Computed values

We ran PBEsol ΔSCF on r²SCAN+rVV10 geometries on a surface Sr atom (bonded to 8 O; 0.2 Å below the surface's top heavy atom; one of 8 alike) of bare tetragonal SrTiO3(001), SrO-ended (remark: its lab check passed, but had no case like this; the real surface's full reconstruction is left out; its calibration, in a metal, may not carry over) and found that its strontium 3d5/2 ionisation energy referred to the vacuum level and calibrated against one measured line is 136.47 eV.